Computed values

| Formula | Symmetry | Theory | Hole eff. mass (directional harmonic avg.) [m₀] |
|---|---|---|---|
| trigonal MgZnSe2 | P3m1, trigonal | LDA (VWN) | 0.307 |